First-principles data

At the r2SCAN level, TaRh in P2/m shows a lattice constant a of 4.838 Å, a unit-cell parameter b of 2.834 Å, a unit-cell parameter c of 7.114 Å, a theoretical density of 15.03 g cm⁻³, a mean nearest-neighbour distance of 2.742 Å and an angle β between the conventional lattice vectors a and c of 105.2 deg.
According to HSE06, ordered Zn0.5Cd0.5SiAs2 in I-4 has a mixing enthalpy with respect to I-42d ZnSiAs2 and I-42d CdSiAs2 of 9.952 meV/atom.
According to rev-vdW-DF2, the Sb_Te defect (next to 1 Ag, 1 Cu and 2 In) in Ag3CuIn4Te8 in P-4 (1-in-16 replacement) (remark: doubtful: it includes the strain energy of another functional's geometry) has an energy of substitution of 0.90 eV.
According to PBEsol, the La_Ba defect (site 2 of 3) in Ba5Ga in P4/mmm (1-in-20 replacement) has a near-Fermi-level density of states (DOS, window half-width ≈ 0.4 eV) of 1.385 states/eV per atom.
At the PBEsol+D3(BJ) level, La4B2N5 in C2/m shows a near-Fermi-level density of states (DOS, window half-width ≈ 0.4 eV) of 0.141 states/eV per atom.
At the mBEEF level, the neutral V_Al defect (site 1 of 3) in In2GaAl3As6 in P3m1 (36-atom host supercell, chemical potentials taken from the elemental phases) (remark: doubtful: it includes the strain energy of another functional's geometry) shows a formation energy of 3.46 eV.
According to r2SCAN, Sr5CaAs4P2 in Amm2 has a directionally averaged hole effective mass (harmonic mean) of 0.571 m_0 and a mixing enthalpy with respect to P-62m Ca3As2P and P-62m Sr3As2P of 5.411 meV/atom.
At the MACE-MPA-0 (machine-learned potential) level, the RhCu2In (100) surface in I-4m2 (film thickness 3.9 Å) shows a surface energy per unit area of 1.12 J m⁻².
According to PBEsol+DMFT, Co2NiTe6 in P-31m has a largest long-lived d-shell local moment in the paramagnetic state of 0.068 Bohr magnetons, a maximum instantaneous local moment of a d shell of 1.320 Bohr magnetons and a quasiparticle mass enhancement of 1.137.
At the rMS-RPBEl level, the As_Se defect in a sheet of Bi2S2Se (1-in-7 replacement) shows a work function φ of 6.08 eV.
At the r²SCAN+SOC level, the neutral W_Mo defect in TaW4Mo in P21/m (periodic cell with 24 atoms) shows a near-Fermi-level density of states (DOS, window half-width ≈ 0.4 eV) of 0.363 states/eV per atom.
At the r2SCAN level, the LiSnS2 (10-10) surface in R-3m (film thickness 6.5 Å) shows a near-Fermi-level density of states (DOS, window half-width ≈ 0.2 eV) of 0.196 states/eV per atom.